ordered HgSe0.25S0.75 in Pm
functional: LDA
remark: doubtful: it includes the strain energy of another functional's geometry
mixing enthalpy with respect to Pnma HgS and Pnma HgSe: 5.202 meV atom⁻¹